Calculated properties

formula; space group; case; method; remark; result
Cd5Se2Te3; Imm2; neutral Te-on-Se antisite defect (Te_Se), calculated in a cell of 30 atoms; HSE06; -; "mean outward displacement of first-shell atoms from the defect site 0.134 angstrom; largest displacement of a host atom 0.138 angstrom"
rock-salt SSr; Fm-3m; (001) facet, 17.9 Å thin film; AM05; -; CBM depth below vacuum 1.67 eV
IrNiO4; I4_1md; -; SevenNet-l3i5 (machine-learned potential); -; bulk modulus B0 127 GPa
Pb4S2SeTe; C2; neutral S monovacancy (V_S) (4-fold site), calculated in a cell of 32 atoms; HSE06; -; "mean outward displacement of first-shell atoms from the defect site -0.134 angstrom; largest displacement of a host atom 0.276 angstrom"
NiSi2; I4/mmm; Al replacing Ni (Al_Ni), -0.75% (001) epitaxial strain, dopant fraction 1/8; WC; doubtful: it includes the strain energy of another functional's geometry; substitution energy 3.05 eV
Be4BiP6SbSn4; P1; -; LAK; doubtful: it includes the strain energy of another functional's geometry; mixing enthalpy with respect to C2 Be2Sn2P3Sb and C2 Be2Sn2P3Bi 0.574 meV/atom
CuPt2; I4/mmm; (001) facet, 11.2 Å thin film; GGA-PBEsol; -; work function φ 5.80 eV
K3InBr4; I4/mmm; neutral Br vacancy (next to 1 In and 5 K), 32-atom cell, from the pure elements; LDA; doubtful: it includes the strain energy of another functional's geometry; ΔEf 4.52 eV
CaAg4Al8Si; P4mm; neutral Si-on-Ag antisite (site 2 of 4), 28-atom cell; GGA-PBEsol; -; mean density of states in a window of roughly ±0.4 eV centred on EF 0.298 states/eV per atom
Cd2HgTe3; Pmn2_1; -; r2SCAN+rVV10; -; formation energy from the elements -0.39 eV atom⁻¹
CoPd; P3m1; Zn replacing Co (Zn_Co) (site 1 of 6), 16.7% Zn-doped; r²SCAN; -; "mean density of states in a window of roughly ±0.4 eV centred on EF 0.840 states/eV per atom; spin polarisation near the Fermi level -53.83 %; net spin magnetisation per cell 11.43 μ_B; highest spin moment of any atom 2.125 μ_B"
CuSbTe; P2_13; -; PBEsol+D3; -; mean density of states in a window of roughly ±0.4 eV centred on EF 0.501 states/eV per atom
PPt6Y2; R-3m; (0001) facet, 17.0 Å thin film; HSE03; -; theoretical E_gap 0.00 eV
B2 SbTh; -; (110) facet, 13.5 Å thin film; v2-sregTM; -; work function φ 3.60 eV
CuRh4Sc3; R-3m; (10-10) facet, 5.1 Å thin film; HSE06; doubtful: it includes the strain energy of another functional's geometry; γ_surf 1.96 J m⁻²
O3PbSn; C2/m; (100) facet, 6.3 Å thin film; GGA-PBEsol; -; "absorptance of the freestanding film at 589 nm 0.000 %; absorptance of the freestanding film at 193 nm 8.870 %"